Calculated properties

One Kr atom in low-density a-SiO2 was studied in r²SCAN on r²SCAN+rVV10 geometries (remark: not checked against measurements; the glass is a bond-switching model), where its 5-cell median of the bottleneck energy on the easiest permeation path through the glass, relative to the permeant in vacuum equals 0.36 eV and its median diffusion barrier over 5 cells (highest point on the lowest-barrier path through the glass, relative to the lowest-energy site) equals 0.48 eV.